Calculations on CoFeNiPt(100) surface (I4̄m2, no. 119) (5.5 Å film) with r2SCAN+rVV10 yield a near-Fermi-level density of states (DOS, window half-width ≈ 0.2 eV) of 0.817 states/eV per atom, a spin polarisation of the electronic states near the Fermi level of -62.22 % and a maximum local spin moment of 3.318 μB.

With MS0, we obtain for Ag₂Ca₄Sr(100) surface (P2₁/m, no. 11) (7.7 Å film) a near-Fermi-level density of states (DOS, window half-width ≈ 0.2 eV) of 0.758 states/eV per atom.

Calculations on the (110) surface of NbRu5Si4 (P4/mmm) (8.2 Å film) with PBEsol yield a near-Fermi-level density of states (DOS, window half-width ≈ 0.2 eV) of 0.539 states/eV per atom.

With WC, we obtain for the (010) surface of VNbO4 (Pbcn) (5.7 Å film) a near-Fermi-level density of states (DOS, window half-width ≈ 0.2 eV) of 0.319 states/eV per atom, a spin polarisation of the electronic states near the Fermi level of 97.20 % and a maximum local spin moment of 1.694 μB.